Simulation summary

A surface O atom (bonded to 2 H and Hf; donating an H bond to F; 0.4 Å above the adsorbate-free surface's top heavy atom) beside intact adsorbed MoF6 on amorphous HfO2 with 6.7 OH groups/nm² (coverage 0.84 per nm²) was studied in r²SCAN+rVV10 (remark: one small patch, and a learned potential made the glass; partly dissociated, with a bond stretched by over 18%; a bond of the surface opens), where its shortest bond length O-H equals 0.96 Å, its longest bond length O-H equals 0.99 Å, its bond length O-Hf equals 2.24 Å and its hydrogen-bond length from H to its acceptor (donated to F) equals 1.55 Å.